Calculated properties

We ran HISS+SOC on BiGa2In6 (100) [C2/m, monoclinic] (9.6 Å film) and found that its workfunction is 4.02 eV.

When Ir5Nb4V (110) [P4/mmm, tetragonal] (6.0 Å film) is calculated with r2SCAN+SOC, the workfunction is 4.52 eV.

We ran DFT-PBEsol on Mo2V (001) [I4/mmm, tetragonal] (4.6 Å film) and found that its workfunction is 4.02 eV.

When Ba3O (110) [Cmme, orthorhombic] (9.0 Å film) is calculated with DFT-HSE06, the workfunction is 2.12 eV.

When Bi4TeY5 (110) [I4/m, tetragonal] (13.9 Å film) is calculated with DFT-HSE06, the workfunction is 3.50 eV.

When Al4Fe7Ga (10-10) [P-3m1, trigonal] (7.0 Å film) is calculated with DFT-PBEsol (remark: doubtful: the cells may differ in a second way, such as a distortion that only some of them made, so their differences needn't come from the stated change), the workfunction is 4.42 eV.

When Bi2Ti (010) [Fddd, orthorhombic] (10.1 Å film) is calculated with r2SCAN+D3(BJ)-ATM, the workfunction is 4.19 eV.

When a (100) film of WRh2Cu (about 8 Å thick ({110} on the underlying tetragonal axes), with Ni for the outermost Cu) is calculated with BEEF-vdW, the workfunction is 5.04 eV.

We ran r2SCAN+SOC on HfScZn2 (110) [Fm-3m, cubic] (4.6 Å film) and found that its workfunction is 3.46 eV.

We ran HSEsol on the (100) surface of Pd5Au4Ag2 [P-1] (9.5 Å film) and found that its workfunction is 5.10 eV.

When Ag7In3 (100) [C2/m, monoclinic] (21.9 Å film) is calculated with BEEF-vdW, the workfunction is 4.29 eV.

When a (110)-oriented slab of In4ScY3 (about 10 Å thick, with Zn for the outermost In) is calculated with DFT (LDA), the workfunction is 2.83 eV.

We ran r2SCAN+D3(BJ) on CN (010) [Pnnm, orthorhombic] (10.6 Å film) (remark: doubtful) and found that its workfunction is 4.34 eV.

When CuGa2Pd3 (110) [P4/mmm, tetragonal] (8.8 Å film) is calculated with DFT-PBEsol, the workfunction is 4.86 eV.

When the (010) surface of CaMg5Ag2 [Immm] (13.0 Å film) is calculated with DFT-r2SCAN, the workfunction is 3.38 eV.

When the (010) surface of LaYCo2 [Amm2] (8.0 Å film) is calculated with DFT-HSE06, the workfunction is 2.90 eV.

We ran r2SCAN+D3(BJ) on a freestanding sheet of AsClTe [P63mc, hexagonal] (3 layers) (remark: doubtful) and found that its workfunction is 7.28 eV.

When In5Sn6 (110) [C2/m, monoclinic] (10.8 Å film) is calculated with SOGGA (remark: doubtful: the cells may differ in a second way, such as a distortion that only some of them made, so their differences needn't come from the stated change), the workfunction is 4.01 eV.

We ran DFT-HSE06 on the (110) surface of Zr3FeN [Cmcm] (12.5 Å film) and found that its workfunction is 2.95 eV.

When In4MgSr5 (110) [P4/mmm, tetragonal] (8.6 Å film) is calculated with HSE12s, the workfunction is 3.19 eV.

We ran r2SCAN+SOC on a freestanding sheet of NbS2 and found that its workfunction is 5.49 eV.

We ran DFT-PBEsol on RhRuZr4 (101) [P4/mmm, tetragonal] (15.6 Å film) and found that its workfunction is 3.10 eV.

We ran DFT-HSE06 on a (010)-oriented slab of LaNi2Zn5 (about 7 Å thick (on the ordered crystal's own axes), with Mg for the outermost Zn) and found that its workfunction is 3.15 eV.

When AlB2-type B2Ta (11-20) [P6/mmm, hexagonal] (4.6 Å film) is calculated with DFT-PBEsol, the workfunction is 5.25 eV. In experiments on B2Ta (P6/mmm), the work function is 4.09 eV (298 K).